HISS predicts that LaScGa2 [P4/mmm] (+0.5% strain applied along the [001] axis) (remark: without LO-TO splitting) has a maximum zone-center phonon frequency (no LO-TO splitting) of 208 cm⁻¹.
r2SCAN meta-GGA gives In2Ga2AlP5 [I-4m2] (remark: without LO-TO splitting) a maximum zone-center phonon frequency (no LO-TO splitting) of 440 cm⁻¹.